According to DFT (PBEsol), Pd$_{3}$Bi$_{2}$Te$_{2}$ (space group P$\bar{3}$m1, trigonal) has an intrinsic resistivity at 300 K of 18 micro-ohm cm. At the DFT (PBEsol) level, KPt$_{3}$Al$_{2}$ (space group P6/mmm, hexagonal) shows an intrinsic resistivity at 300 K of 11 micro-ohm cm. At the DFT (PBEsol) level, TaMoSe2S2 (space group P-6m2) shows an intrinsic resistivity at 300 K of 177 micro-ohm cm. At the r2SCAN meta-GGA level, NiZn (space group I4$_{1}$/amd, tetragonal) shows an intrinsic resistivity at 300 K of 6 micro-ohm cm. According to DFT (PBEsol), SrZn2 (space group Imma) has an intrinsic resistivity at 300 K of 41 micro-ohm cm. At the r2SCAN meta-GGA level, NaTi2CO2 (space group P-3m1) shows an intrinsic resistivity at 300 K of 28 micro-ohm cm. According to r2SCAN meta-GGA, CrB-type SrGe has an intrinsic resistivity at 300 K of 37 micro-ohm cm. According to r2SCAN meta-GGA, LaPt (space group Cmcm, orthorhombic) has an intrinsic resistivity at 300 K of 18 micro-ohm cm. According to DFT (PBEsol), LaNiZnSi$_{2}$ (space group I$\bar{4}$m2, tetragonal) has an intrinsic resistivity at 300 K of 18 micro-ohm cm. At the r2SCAN meta-GGA level, TiAs (space group P6$_{3}$/mmc, hexagonal) shows an intrinsic resistivity at 300 K of 37 micro-ohm cm. At the r2SCAN meta-GGA level, Au$_{3}$Cd (space group I4/mmm, tetragonal) shows an intrinsic resistivity at 300 K of 6 micro-ohm cm. At the r2SCAN meta-GGA level, Ti$_{2}$ZnC (space group R$\bar{3}$m, rhombohedral) shows an intrinsic resistivity at 300 K of 36 micro-ohm cm.